First-principles data

hexagonal Mg2Si (No. 189)
functional: DFT-PBEsol
mean density of states in a window of roughly ±0.4 eV centred on EF: 0.250 states/eV per atom

monoclinic Hf3ZrGaSi (No. 5)
functional: DFT-r2SCAN
cell volume per atom: 19 Å³ per atom

tetragonal TaB2 (No. 141)
functional: PET-MAD-S 1.6 (machine-learned potential)
softest optical mode frequency at q = 0 (negative if unstable): 146.8 cm-1

AmSb (R-3m), Cd substituting for Sb, 1 in 14
functional: DFT (LDA)
substitutional energy: 2.2 eV

orthorhombic LaRu2B2 (No. 70), (010) face, 9.1 Å film
functional: vdW-DF2
mean density of states in a window of roughly ±0.2 eV centred on EF: 0.613 states/eV per atom

hexagonal CrRhAs (No. 189), (10-10) face, 11.1 Å film
functional: DFT-PBEsol
remark: not the ground state
surface energy per unit area: 1.6 J/m^2

RhPS (P213)
functional: BEEF-vdW
50th-percentile optical transition energy: 3.111 eV

orthorhombic In5Al (No. 65), neutral Al monovacancy (V_Al), 36-atom cell
functional: DFT-PBEsol
mean density of states in a window of roughly ±0.4 eV centred on EF: 0.462 states/eV per atom

Sr8MgIn2 (Immm)
functional: r²SCAN+D3(BJ)
cell volume per atom: 41 Å³ per atom

trigonal Ag8Cu (No. 162), (0001) face, 6.9 Å film
functional: SevenNet-l3i5 (machine-learned potential)
surface energy per unit area: 0.7 J/m^2

L21 Ni2CuSb, (110) face, 10.4 Å film
functional: DFT-PBEsol
surface energy per unit area: 1.2 J/m^2

PdSeS (P3m1), Cl substituting for S, 1 in 9
functional: TASK
mean density of states in a window of roughly ±0.4 eV centred on EF: 0.355 states/eV per atom